formula & case & functional & electron affinity [eV] & lab value \\
\hline
rhombohedral In$_2$O$_3$ & (0001) slab, 7.3 Å film & DFT (PBEsol) & 5.09 & In2O3 (Ia-3): electron affinity = 4.3 eV \\
zinc-blende BP & (110) slab, 19.2 Å film & DFT (PBEsol) & 5.20 & - \\
double perovskite LiBa$_2$ReO$_6$ & (110) slab, 8.6 Å film & DFT (PBEsol) & 3.99 & - \\
wurtzite AlP & (11-20) slab, 9.7 Å film & PBEsol+D3 & 3.92 & - \\